Simulation summary

## Hf4AlC3 (space group P63/mmc), +1% biaxial strain in the (11-20) plane
r²SCAN results
mean atomic volume: 14.7 Å³/atom

## Co2PdGeSi2 (space group No. 123), P = 6 GPa
PBEsol results
computed band gap E_g: 0.00 eV

## UIr3B2 (space group P6/mmm), +1% uniaxial strain along [0001]
PBEsol results
computed band gap E_g: 0.00 eV
experiment: unstrained UIr3B2 (phase not stated): band gap = 0 eV (a metal, no gap)

## ScHfIn4 (space group No. 216)
LAK results
optical reflectivity at a wavelength of 589 nm: 61.83 %
index of refraction at 589 nm: 4.171
extinction coefficient at 589 nm: 4.120
index of refraction at 193 nm: 0.690
extinction coefficient at 193 nm: 2.567